crystal & case & method & remark & result \\
\hline
tetragonal stannous oxide & F at the O position adjacent to the H interstitial, charge 0, C2 but nearly C2v symmetry, local vibrational mode: the highest of 3 & RPBE at r²SCAN's lattice & - & harmonic wavenumber ν̃ 1406 cm^-1 \\
Si(100)-(2×1), with one NH2 and one H on each dimer, and every NH2 on the same side of the row & band of the antisymmetric deformation of CH3 bonded to C (mixed with the antisymmetric deformation of CH3 bonded to N; scissor of CH2 bonded to C and N; 7 modes per cell) at the reacting site after the step N-H* + Hf(NEtMe)4 → N-Hf(NEtMe)3* + HNEtMe, 1.2 nm² cell & rev-vdW-DF2 & the product may have lower forms & intensity-weighted band center in the harmonic approximation 1441 cm^-1 \\
clean Mo(110) & band of the wag of H bonded to Mo and Si (one mode per cell) at the reacting site before the step SiH3* → SiH2* + H* (earlier: SiH4 dissociates at its bond to H), lateral cell size 1.1 nm² & r²SCAN+rVV10 & such values missed their lab check in r2SCAN+rVV10 & band position (harmonic approximation) 332 cm^-1; harmonic frequency with H replaced by D 239 cm^-1 \\
α-Al₂O₃(0001) (hydroxylated, bridging OH: 15.3 nm⁻²) & band of the Al-O stretch of OH bonded to two Al (4 modes per cell) at the reacting site after the step O-H* + MoOCl4 → O-MoOCl3* + HCl, lateral cell size 1.4 nm² & r²SCAN+rVV10 & such values missed their lab check in r2SCAN+rVV10; the product may have lower forms; less sure, as it couples to atoms that were held & intensity-weighted band center in the harmonic approximation 689 cm^-1 \\
clean W(110) & band of the symmetric W-F stretch of F bonded to two W (mixed with the W-F stretch of F bonded to Mo and W; one mode per cell) at the reacting site after the step MoF6 → MoF5* + F*, lateral cell size 1.1 nm² & r²SCAN+rVV10 & such values missed their lab check in r2SCAN+rVV10; the product may have lower forms & band position (harmonic approximation) 454 cm^-1 \\
clean Rh(111) & loss peak (mostly the umbrella of CH3 bonded to Al) in the infrared difference spectrum (after less before, reacting groups only, field normal to the surface, 20 cm-1 line width) of the step Cl* + AlMe2* → AlMe2Cl (earlier: AlMe2Cl monomer dissociates at its bond to Cl), lateral cell size 1.0 nm² & r²SCAN+rVV10 & such values missed their lab check in r2SCAN+rVV10; the product may have lower forms & band position (harmonic approximation) 1184 cm^-1 \\
Ru(0001), with a quarter layer of O in hcp hollows (2×2) & band of the up-and-down vibration of H bonded to three Ru (one mode per cell) at the reacting site after the step RuCp2 → C10H9Ru* + H* (RuCp2 dissociates at a C-H bond of a ring), 1.0 nm² cell & r²SCAN+rVV10 & such values missed their lab check in r2SCAN+rVV10; the product may have lower forms & band position (harmonic approximation) 1203 cm^-1; harmonic frequency with H replaced by D 852 cm^-1 \\
(101) surface of α-cristobalite SiO₂ with 4.9 Q³ silanols/nm² & gain peak (mostly the symmetric C-H stretch of CH2 bonded to two C) in the infrared difference spectrum (after less before, reacting groups only, field normal to the surface, 20 cm-1 line width) of the step Ru(chd)(CO)3 → Ru(chd)(CO)2* + CO (chd = 1,3-cyclohexadiene), lateral cell size 1.6 nm² & r²SCAN+rVV10 & such values missed their lab check in r2SCAN+rVV10; the product may have lower forms & band position (harmonic approximation) 2999 cm^-1 \\
hydroxylated m-HfO₂(1̄11) surface (OH coverage: 2.3 nm⁻² terminal, 2.3 nm⁻² bridging) & band of the skeletal bend at Si bonded to two C, N and O (2 modes per cell) at the reacting site after the step O-H* + SiMe2(NMe2)2 → O-SiMe2(NMe2)* + HNMe2, lateral cell size 1.3 nm² & DFT-PBEsol & such values missed their lab check in r2SCAN+rVV10; the product may have lower forms; less sure, as it couples to atoms that were held & intensity-weighted band center in the harmonic approximation 349 cm^-1 \\
zinc-blende silicon carbide & C antisite on the Si site adjacent to the H interstitial, 3C polytype, charge +1, C3v symmetry, local vibrational mode: the highest of 4, mainly a stretch of C-H & PBEsol at r²SCAN's lattice & - & harmonic wavenumber for a supercell of 90 lattice sites with single-k-point sampling 2913 cm^-1 \\
baddeleyite (zirconium dioxide) & Sc at the Zr position adjacent to Si at the Zr position, charge -1, C1 symmetry, local vibrational mode: the 2nd highest of 3 & RPBE at r²SCAN's lattice & its lab check passed, but had no case like this & harmonic wavenumber ν̃ 845 cm^-1 \\
β-Si₃N₄(0001) surface terminated with 6.0 NH₂ and 6.0 NH per nm² & band of the rock of NH2 bonded to Si (mixed with the wag of NH2 bonded to Hf and Si; the highest in wavenumber of 3 such; one mode per cell) at the reacting site after the step N-HfCl(NH2)2* + NH3 → N-Hf(NH2)3* + HCl (earlier: HfCl4 binds at N-H and loses Cl as HCl, then NH3 replaces the grafted group's Cl with NH2, releasing HCl (twice)), lateral cell size 1.5 nm² & DFT-PBEsol & such values missed their lab check in r2SCAN+rVV10; the product may have lower forms & band position (harmonic approximation) 966 cm^-1 \\